DFT results

formula, space group, functional, remark, result
GaFeSc2, P4/mmm, r2SCAN meta-GGA, -, highest spin moment in any atom-centred sphere 2.43 μ_B
ZnCaGe2O6, C2/c, r2SCAN meta-GGA, -, E_f -2.13 eV atom⁻¹
Cd2AuLa, Cmcm, r2SCAN meta-GGA, -, lanthanum 5d density of states at the Fermi energy per eV per lanthanum atom 1.00; lanthanum 4f density of states at the Fermi energy per eV per lanthanum atom 0.12; gold 5d density of states at the Fermi energy per eV per gold atom 0.042; cadmium 4d density of states at the Fermi energy per eV per cadmium atom 0.009
AlRaSi5O2N7, P1, r2SCAN shifted to the HSE06 gap, -, long-wavelength limit of the optical refractive index n∞ 1.91; electronic dielectric constant 3.65; refractive index at 589 nm 1.94; birefringence in the long-wavelength limit 0.025; 589 nm birefringence 0.026; Abbe number (νd) 48
Ga5Cu3Ca2, P-4m2, r2SCAN meta-GGA, -, E_f -0.33 eV atom⁻¹
AuLaS2, C2/m, r2SCAN+rVV10 shifted to the HSE06 gap, -, index of refraction for b-polarized light (589 nm) 2.46; principal refractive index at 589 nm (33° from a) 2.52; 589 nm refractive index for polarization 54° off the c-axis 2.88
AlZnCsAs2, Cmme, r2SCAN+rVV10 shifted to the HSE06 gap, -, long-wavelength limit of the optical refractive index n∞ 2.69; electronic dielectric constant 7.23; refractive index at 589 nm 3.02; birefringence in the long-wavelength limit 0.249; 589 nm birefringence 0.394; direct absorption onset at α = 1 μm⁻¹ 2.41 eV
PrB2O4Cl, P-1, r2SCAN meta-GGA, -, B 76.6 GPa
Al2CaS4, Fddd, r2SCAN meta-GGA, -, hole effective mass along c 0.50 m₀; b-axis hole effective mass 1.6 m₀; hole effective mass along the a axis 2.3 m₀
Fe12Zr2As7, Pm, r2SCAN meta-GGA, -, zirconium 4d density of states at the Fermi energy per eV per zirconium atom 0.53; iron 3d density of states at the Fermi energy per eV per iron atom 0.57; arsenic 4s density of states at the Fermi energy per eV per arsenic atom 0.012; arsenic 4p density of states at the Fermi energy per eV per arsenic atom 0.093
GaPdLa4, C2/c, r2SCAN meta-GGA, "metallic, and in good metals electrons carry most of the heat", Pugh's ductility index (B/G) 2.07; longitudinal speed of sound 2.68 km s⁻¹; shear wave velocity 1.45 km s⁻¹; average sound velocity 1.62 km s⁻¹; Debye characteristic temperature 157 K; lower limit of lattice thermal conductivity 0.33 W/m·K
VCr2B6, P6/mmm, r2SCAN meta-GGA, -, intraband plasma frequency 3.62 eV; rms Fermi velocity ⟨v_F²⟩^(1/2) 3.91 ×10⁵ m/s; λ × ρ0 15.7 ×10⁻¹⁶ Ω m²; lowest Drude plasma frequency 2.86 eV; maximum Drude plasma frequency 4.78 eV; electrical resistivity times electron mean free path (ρ·λ) for transport along the best axis 8.62 ×10⁻¹⁶ Ω m²